DFT results

| Crystal | Case | Functional | Remark | Binding energy Eb of the copper 2p3/2 level with respect to the Fermi energy after calibration to one experimental line [eV] | Cu 2p3/2 binding energy shift relative to the substrate peak [eV] |
|---|---|---|---|---|---|
| bare (111)-oriented copper surface | surface Cu atom (bonded to 9 Cu, and to Al of the adsorbate; level with the adsorbate-free surface's top heavy atom) beside reacted AlH3(NEtMe2) (split into C4H13AlN (on Cu) and H (on Cu)), adsorbed at an areal density of 1.14/nm² | RPBE ΔSCF on r²SCAN+rVV10 geometries | its lab check passed, but had no case like this; other products may be lower | 932.66 | -0.15 |